First-principles data

* zinc hafnium nitride ZnHfN2 (space group #166): EV93 calculated electronic band gap 1.5 eV
* rubidium sodium manganese fluoride Rb2NaMnF6 (space group #139), (100) facet, 8.8 Å film: DFT-r2SCAN calculated electronic band gap 1.0 eV
* CrNi4 (space group I4/m), (101) surface, 8.7 Å film: DFT-r2SCAN calculated electronic band gap 0.0 eV
* intermetallic NiYb, (010) surface slab, about 10 Å thick, with Cu for the outermost Ni: HISS calculated electronic band gap 0.0 eV
* intermetallic AgCu3In(001) surface (space group #2), 18.2 Å film: HSEsol calculated electronic band gap 0.0 eV
* intermetallic SrZrPt2, (110) surface slab, about 10 Å thick (on the ordered crystal's own axes), with La for the outermost Sr: DFT-PBEsol calculated electronic band gap 0.0 eV
* lithium tantalum niobium oxide Li6TaNbO8 (space group #6): DFT-HSE06 calculated electronic band gap 7.1 eV
* monoclinic P4Ru: evGW0@PBEsol calculated electronic band gap 1.0 eV; vs expt.: band gap = 0.38 eV (r, CdP4 type, powder, 300 to 500 K, thermal gap, twice the resistivity activation energy, resistivity vs temperature)
* CaO2Ru2S4 (space group #5): DFT-HSE06 calculated electronic band gap 0.0 eV
* Ba2BrInO3(100) surface (space group #129), 6.4 Å film: DFT-HSE06 calculated electronic band gap 2.5 eV
* intermetallic Sc4ZrCu5(110) surface (space group #123), 9.0 Å film: DFT-HSE06 calculated electronic band gap 0.0 eV
* magnesium arsenide MgAs2 (space group #64): DFT-PBEsol calculated electronic band gap 0.0 eV
* Mg2STe(11-20) surface (space group #160), 8.5 Å film: DFT-HSE06 calculated electronic band gap 3.3 eV
* BaCa2Au2 (space group Cmc21), (010) surface, 14.6 Å film: HSE03+SOC calculated electronic band gap 0.0 eV
* hafnium molybdenum nitride HfMo2N3 (space group #182): HISS calculated electronic band gap 0.0 eV
* CaAg3In (space group I4mm), (100) surface, 6.2 Å film: DFT-HSE06 calculated electronic band gap 0.0 eV